Calculated properties

[HSE06] HfZrO4 (space group #7), La_Hf-F_O, an ordered alloy, in its lowest form at each charge (remark: not checked against measurements): relaxation volume (charge -1, Fermi level at the valence band top) = 16.3 Å³, relaxation volume (charge -1, Fermi level at the conduction band bottom) = 14.5 Å³
[rev-vdW-DF2] Si3H8* on (CH3)3CN-precovered Si-terminated t-MoSi2(112) (2.4 (CH3)3CN per nm²), 1.65 nm² cell: net Bader charge on the adsorbate = 0.01 e, work function change on adsorption = 0.11 eV, highest harmonic wavenumber of the adsorbate = 2162 cm-1
[HISS + one-dimensional multiphonon theory with HSE06 coupling] cubic Sc2O3, F_O, net spin 1 μB at charge 0 and 0 μB at charge -1 (remark: such values missed their lab check badly, and real capture can be far faster): direct multiphonon capture cross-section at 300 K (electron capture at charge 0) = 1.3e-16 cm²
[r2SCAN ΔSCF on r2SCAN+rVV10 geometries] pristine NiAl (110) facet, N atom (bonded to 2 C and Hf; one of 2 alike) of intact adsorbed HfCp(NMe2)3, coverage 1.08 per nm² (remark: not checked against measurements): initial-state part of the N 1s shift (relative to N bonded to 2 C and Hf in gaseous HfCp(NMe2)3, a mean over 3 such atoms, after adding the adsorbate-free surface's work function) = 1.95 eV
[r2SCAN] amorphous InGaZnO4, O atom (bonded to 3 In and 1 Ga; 3.39 Å from the defect) at an O vacancy holding one H (charge -1; as H on metal; the missing O was bonded to 1 In, 1 Ga and 1 Zn; nearest metals Ga at 1.7 Å, Zn at 1.7 Å, In at 2.4 Å, Ga at 2.6 Å and In at 2.9 Å) (remark: such values missed their lab check; a learned potential made the glass; it may ionize in a larger cell; metals trap two of the electrons, and in HSE06 such forms are almost never as stable as charge +1; the sign means little, as η is near 1): quadrupole coupling C_Q of ¹⁷O = -2.25 MHz, field-gradient asymmetry η = 0.97
[ωB97M-V/SMD//B3LYP-D4 with no outer waters] aqueous conversion of [In(C2H3O2)3(H2O)3] (octahedral, singlet, ligand bound by 3 carboxyl O) to [In(C2H3O2)3(H2O)] (capped trigonal prismatic, singlet, ligand bound by 6 carboxyl O), balanced by liquid water; ligand, in any protonation state: acetate (remark: not checked against measurements): standard Gibbs energy change at 25 °C = -14.8 kJ/mol
[transition-state theory with Eckart tunneling on r2SCAN-D4//ωB97X-D3(BJ)] gas-phase conversion of Ta(NH2)Cl4 to Ta(NH2)2Cl3 via protonolysis by NH3 with release of HCl (remark: the same calculation in ωB97M-V missed its lab check on rates): log10 of the rate constant in cm³ molecule⁻¹ s⁻¹ (100 °C, high-pressure limit) = -20.0, log10 of the rate constant in cm³ molecule⁻¹ s⁻¹ (200 °C, high-pressure limit) = -18.5, log10 of the rate constant in cm³ molecule⁻¹ s⁻¹ (300 °C, high-pressure limit) = -17.6, log10 of the rate constant in cm³ molecule⁻¹ s⁻¹ (400 °C, high-pressure limit) = -16.8
[r2SCAN+rVV10//rev-vdW-DF2] the reaction N2H4* → NH2NH* + H* on Ru(0001) precovered with 5.9 O per nm², 1.02 nm² cell (remark: not checked against measurements): reaction energy (each species adsorbed separately) = -0.34 eV